Computed values

Formula & Space group & Case & Functional & Bulk modulus K [GPa] \\
\hline
La2LuAlO6 & R-3 & - & SevenNet-l3i5 (machine-learned potential) & 159 \\
AlSc$_{4}$N$_{5}$ (aluminum scandium nitride) & #87 & - & PET-OMat-S (machine-learned potential) & 201 \\
NbZr$_{2}$TiSi$_{4}$ (niobium zirconium titanium silicide) & #6 & - & SevenNet-0 (machine-learned potential) & 150 \\
Ga$_{4}$P$_{2}$AsSb & #38 & on the lattice of In4P2AsSb & PET-OMat-S (machine-learned potential) & 17 \\
C15 Ir$_{2}$Th & - & - & DFT (PBEsol) & 225 \\
Sn$_{2}$CGe & #186 & - & PET-OMat-S (machine-learned potential) & 62 \\
Cs$_{2}$AgAlBr$_{6}$ (cesium silver aluminum bromide) & #225 & - & PET-OMat-S (machine-learned potential) & 22 \\
FePt$_{4}$Ni$_{3}$ intermetallic & #99 & - & PET-OMat-S (machine-learned potential) & 159 \\